Formula	Space group	Theory	Bulk modulus [GPa]	measured
Sr3TaSb3O	Pnma	r2SCAN+rVV10	37	-
Cd6GeO8	Fm-3m	r2SCAN	141	-
BaMg2Se3	Cmcm	r2SCAN+rVV10	44	-
Sc4CO	Imma	r2SCAN	102	-
ordered Ba0.5Ca0.5Sn	Cmcm	r2SCAN	35	-
Al4TiO8	C2/m	r2SCAN	186	-
LaCoGe2	Cmcm	r2SCAN	93	-
CsCl-type ruthenium monosilicide	-	r2SCAN	281	-
Sb3Se2	C2/m	r2SCAN+rVV10	46	-
rocksalt lanthanum monoantimonide	Fm-3m	r2SCAN	55	bulk modulus = 71.5 GPa
TiVO4	Amm2	r2SCAN+U	203	-
Li3AgGe	Cmcm	r2SCAN+rVV10	47	-
Ca4Se3	R-3m	r2SCAN	40	-
Ag2Si	Fm-3m	r2SCAN	94	-
AgSn2Se3	Immm	r2SCAN+rVV10	65	-
AgMg2InS4	Cm	r2SCAN+rVV10	56	-
Mg2ZrCu	I4/mmm	r2SCAN	72	-
V3WAl2C2	P3m1	r2SCAN	196	-
Ti2W2C3	C2/m	r2SCAN	262	-
Ti2Pt3	Cmcm	r2SCAN	204	-
powellite (calcium molybdenum oxide)	-	r2SCAN	85	bulk modulus = 80 GPa
Cu6TaNbTe8	P-4m2	r2SCAN+rVV10	38	-
DyZnAsO	P4/nmm	r2SCAN	85	-
Cu2GaBSe4	I-4	r2SCAN	81	-